triclinic RbTl3Cr2V2Cl10F2 (space group P1, triclinic)
functional: r2SCAN
ρ: 4.37 g/cm³
energy relative to competing phases: 28 meV per atom
cohesive energy per atom: 3.62 eV/atom

monoclinic AlIrV2O8 (space group C2/m, monoclinic)
functional: r2SCAN+U
ρ: 5.34 g/cm³
energy relative to competing phases: 43 meV per atom